CrMo2F9 [Cmcm], (001) surface by r²SCAN+U => surface energy γ 0.78 J/m^2
orthorhombic BiGeSe4 [No. 18] by r²SCAN+rVV10 => enthalpy of formation -0.30 eV atom⁻¹
tetragonal V4Pd5Cu [No. 83], double counting: fixed, bands: pbesol, kelvin: 600 by PBEsol+DMFT at 600 K with a fixed double counting => smaller of the magnetic-ion shares of the valence and conduction band edge states in DMFT, taken as 0 when no gap exists or a wide band sets it 0.00 %
Ba2NbMoO6 [Fm-3m] by DFT-r2SCAN => density ρ 6.76 g cm⁻³
monoclinic NiAl3O4(OH)4 [No. 4] by PBEsol+DMFT at 600 K => magnetic-ion contribution to the states at the poorer edge of that gap 47 %
tetragonal CoPd3Zn4 [No. 139], double counting: fixed, bands: r2scan, kelvin: 600 by r²SCAN+DMFT at 600 K with a fixed double counting => smaller of the magnetic-ion shares of the valence and conduction band edge states in DMFT, taken as 0 when no gap exists or a wide band sets it 0.00 %
trigonal Sr2ZnCoO4 [No. 152] by DFT-HSE06 => magnetization M 0.00 μB per atom
tetragonal NdCoSi (112) surface [No. 109] by DFT-r2SCAN => surface energy γ 1.29 J/m^2
tetragonal La3Th2Ga3 [No. 127], spin polarisation off by DFT-r2SCAN => density ρ 7.86 g cm⁻³, energy of cohesion 4.48 eV atom⁻¹, DOS at the Fermi level 0.891 per eV per atom
rhombohedral Mg4BeSi5F30 [No. 148] by G0W0 from r²SCAN, before the exciton => calculated QP gap E_g (G₀W₀, no e–h interaction) 13.64 eV
cubic MnPd7 [No. 225] by DFT-r2SCAN => shear modulus G 58 GPa, Young's modulus 157 GPa
LiNi2O4 [Fd-3m], double counting: following, bands: r2scan, kelvin: 600 by r²SCAN+DMFT at 600 K, paramagnetic => calculated paramagnetic-phase band gap from dynamical mean-field theory 0.0 eV, largest long-lived local moment along one axis in paramagnetic DMFT 0.45 μ_B, largest DMFT instantaneous on-site magnetic moment (z component) 1.24 μ_B
tetragonal Sr7Al2Ti4V2As2O17 [No. 139], double counting: following, bands: pbesol, kelvin: 600 by PBEsol+DMFT at 600 K, paramagnetic => calculated paramagnetic-phase band gap from dynamical mean-field theory 0.0 eV, long-time local moment from DMFT 0.87 μ_B, equal-time local moment from DMFT 2.07 μ_B
monoclinic La2NiO5 [No. 7] by r²SCAN+U => enthalpy of formation -2.65 eV atom⁻¹
MgIr2Zn5 [P4/mmm] by DFT-r2SCAN => atomic volume 13.9 Å3/atom
SO [R-3] by r²SCAN+rVV10 => atomic volume 20.9 Å3/atom